## clean TiN(100), reaction AlH3(NMe3) → AlH2(NMe3)* + H* (AlH3(NMe3) = trihydrido(trimethylamine)aluminium), 1.16 nm² of surface per supercell
RPBE//r²SCAN+rVV10 results
remark: not checked against measurements; its electronic state is in doubt
E(adsorbed products) − E(separated reactants): 0.35 eV